Simulation summary

Calculations on Y:HfO2 in the antipolar Pbca phase, 6.25 cation% Y, with compensating V_O on 1.56% of O sites (in-plane lattice fixed to the polar phase's (001) plane at -3% biaxial strain, most stable orientation of this phase, one Hf30Y2O63 special quasirandom structure) with r2SCAN+rVV10 yield an ECN(Y) of 6.9, an average bond length of Y of 2.274 Å, an ECN(Hf) of 6.6, an average bond length of Hf of 2.120 Å, an ECN(O) of 3.4 and an average bond length of O of 2.124 Å.